Simulation summary

formula; space group; system; theory; remark; result
Ta2Si; I4/mcm; 0.2 at.% excess Si; RPBE + dilute-defect thermodynamics; the same calculation in r2SCAN missed its lab check on diffusion in compounds; "effective activation energy at 300 °C of diffusion by the Si vacancy, formation plus migration (along c) 5.32 eV; effective activation energy at 300 °C of diffusion by the Ta vacancy, formation plus migration (along c) 4.51 eV; effective activation energy at 300 °C of diffusion by the Ta antisite-vacancy pair, formation plus migration (along c) 11.12 eV; effective activation energy at 300 °C of diffusion by the divacancy, formation plus migration (along c) 6.22 eV; effective activation energy at 300 °C of diffusion by the Si interstitial, formation plus migration (along c) 4.29 eV; effective activation energy at 300 °C of diffusion by the Ta interstitial, formation plus migration (along c) 9.22 eV"
P–Rh pair (neutral atoms, isolated); -; lowest state found, referenced to the free atoms; scalar-relativistic LDA; not checked against measurements; "interaction energy (1.1 Å apart) 55.82 eV; interaction energy (1.2 Å apart) 32.03 eV; interaction energy (1.3 Å apart) 17.08 eV; interaction energy (1.4 Å apart) 7.743 eV; interaction energy (1.5 Å apart) 1.938 eV; interaction energy (1.6 Å apart) -1.605 eV"
ZrCl4 adsorbed on Si(110)-(1×1)-H with monolayer H termination of the top Si atoms; -; molecular adsorbate, areal density 0.80 nm⁻²; r2SCAN+rVV10; -; "deformation energy of the surface 0.01 eV; deformation energy of the adsorbate 0.02 eV; interaction energy of the deformed adsorbate and surface -0.41 eV; nonlocal dispersion term of the adsorption energy -0.27 eV; zero-point energy change on adsorption 0.01 eV; highest harmonic wavenumber of the adsorbate 420 cm-1"
Si0.75Ge0.25(110)/SiO2 heterostructure with the Si0.75Ge0.25 epitaxially strained to Si; -; "Si atom (bonded to 4 O at 1.61 to 1.63 Å; 3.2 Å from the defect's centre; 2.4 Å into the amorphous SiO2 from the interface) at interstitial H (charge -1; at the interface) in a stack"; r2SCAN ΔSCF on HSE06 geometries; "atoms' shifts narrowly missed their lab check; one small model of the interface; the frozen core made Si's shifts 12% too large in test molecules; includes this model's interface dipole"; core-level Si 2p binding-energy shift (relative to the mean line inside the Si0.75Ge0.25 without the defect) 3.16 eV
aqueous-phase attack of H2O on the oxide of SiGe (modeled by the Ge(OH)3-OSi(OH)3 cluster) with rupture of the Ge–O bond; -; associative pathway in pure water, 3 extra explicit H2O; r2SCAN-D4/SMD//B3LYP-D4; this method missed its lab check; "Gibbs energy barrier at 25 °C (largest rise from the reactants or any minimum reached first) 36.8 kJ/mol; log10 of the Eyring rate per bond in s⁻¹ (25 °C, in pure water) 6.4"
amorphous InGaZnO4 of low density (4.75 g/cm³); -; "O atom (bonded to 2 In and 1 Ga; 2.99 Å from the defect) at an O vacancy (charge +2; the missing O was bonded to 1 In, 1 Ga and 1 Zn; nearest metals In at 2.4 Å, Zn at 2.5 Å, Ga at 3.0 Å, Ga at 3.4 Å and Zn at 3.8 Å)"; HSE06 on r2SCAN geometries; "such values missed their lab check; a learned potential made the glass; includes a lasting rearrangement of the glass"; quadrupole coupling C_Q of ¹⁷O 5.17 MHz
wurtzite-type Al0.75Sc0.25N with boron substituted on 8.33% of the cation sites; -; fully relaxed, single Al32Sc12B4N48 SQS; HSE; -; longitudinal sound speed along c at open circuit 9.36 km/s
CO⁺ + ZrCl4 + 2e⁻ fragmentation channel of gas-phase ZrCl4(CO) under electron impact; -; -; ωB97M-V//ωB97X-D3(BJ); not checked against measurements; thermochemical threshold energy at 0 K 14.44 eV